First-principles data

formula & space group & theory & result \\
\hline
La8AuIn2 & C2/m, no. 12 & r2SCAN meta-GGA & D(EF) with spin-orbit interaction 0.82 per eV per atom \\
tau-boride Hf2Co21B6 & - & r2SCAN meta-GGA & D(EF) with spin-orbit interaction 0.93 per eV per atom; cohesive energy including spin-orbit coupling 5.27 eV per atom \\
RhIr2Zn & C2/m, no. 12 & r2SCAN meta-GGA & D(EF) with spin-orbit interaction 0.92 per eV per atom; cohesive energy including spin-orbit coupling 5.02 eV per atom \\
In2Ga5Sn2 & C2/m, no. 12 & r2SCAN meta-GGA & D(EF) with spin-orbit interaction 0.39 per eV per atom \\